DFT results

AcInF₆ (Fm3̄m, #225) / r2SCAN meta-GGA / occupation n_5s per In atom 0.4 / band center ε_5s − E_VBM of occupied In states -3.65 eV / occupation n_5p per In atom 0.5 / band center ε_5p − E_VBM of occupied In states -2.09 eV / occupation n_6d per Ac atom 0.8 / band center ε_6d − E_VBM of occupied Ac states -1.35 eV